Calculated properties

skutterudite RhSb3 by LDA -> effective isotropic shear modulus μ 59.2 GPa, isotropic Young's modulus 150 GPa, isotropic Poisson's ratio 0.265, C11 205 GPa, C12 57.3 GPa, C13 57.3 GPa